Calculations on a neutral Ge vacancy in KLaGeS4 [P21] (28-atom cell, from the pure elements) with r2SCAN yield a defect formation enthalpy ΔHf of 3.77 eV.